First-principles data

Ta2Si2CGe3 (Cmm2) by GGA-PBEsol (remark: doubtful: the cell's symmetry or starting geometry may have kept it from a lower structure) → DOS within ~0.4 eV of EF 0.451 states/eV per atom
PtSe₄Ta (C2/c), uniaxial strain ∥ [010]: +1.5%, transverse dimensions constant by PBE+D3(BJ) → DOS within ~0.4 eV of EF 0.503 states/eV per atom, strain energy per atom 1.803 meV per atom, uniaxial stress (tension positive) 1.971 GPa
FeTe₆Zn₅ (P3m1) by GGA-PBEsol → DOS within ~0.4 eV of EF 0.325 states/eV per atom, degree of spin polarisation around EF -76.33 %, max. atomic spin moment ms 3.059 μ_B
Ag₃CoCu₂Sn₆ (P3̄m1), +1% strain applied along the [112̄0] axis by GGA-PBEsol → DOS within ~0.4 eV of EF 0.458 states/eV per atom, strain energy per atom 0.264 meV per atom, uniaxial stress (tension positive) 0.489 GPa